Formula	Symmetry	System	Theory	Remark	Total magnetic moment per atom [μB per atom]	experimental value
Mn3 Sn2	Pnma, #62	-	r²SCAN	-	1.9	-
Cr3WTi2C6	C2/m	-	r²SCAN	-	0.5	-
Al3 Co2	I4/mmm, #139	at 3 GPa	BLYP	-	0.2	-
Br4 Cs1 F2 Na1 V1	I-4m2, #119	-	HSE06	-	0.1	-
Fe7SnAl4	P-3m1	-	HLE17	-	1.4	-
Co1 Ru1 Ta2	P4/mmm, #123	-	SCAN	-	0.0	-
Au1 Fe1 Y2	P4/mmm, #123	-	r²SCAN	doubtful	0.5	-
Mn1 Pt2 Zr1	I-4m2, #119	spins 120° spiral	GGA-PBEsol	-	0.0	-
Hf3 Ni4 V1	P4/mmm, #123	-	PBEsol+SOC	-	0.2	-
Co1 Ni1 Pd4	Amm2, #38	on the lattice of IrNiPd4	GGA-PBEsol	-	0.7	-
Cd1 Mn1 Te2	Cm, #8	+2% biaxial strain in the (001) plane	LDA	-	0.0	-
K3CeAs2S8	P21/c	-	GGA-PBEsol	-	0.1	-
Ge1 Mn2	P6_3/mmc, #194	spins ferromagnetic	optB88-vdW	-	1.4	-
O6 Ru1 Sr3	C2/m, #12	-	LDA	doubtful: the smearing may have much effect on the result	0.2	-
Al1 Co1 Ir1 Ti1	F-43m, #216	-	WC	-	0.2	-
Mn4N	Pm-3m	+3% biaxial strain in the (110) plane, other dimensions held	GGA-PBEsol	doubtful: the run may have ended in a false, metastable or unconverged electronic or spin state	0.2	unstrained Mn4N (Pm-3m): saturation moment per atom 0.24 μB (0 K, magnetization)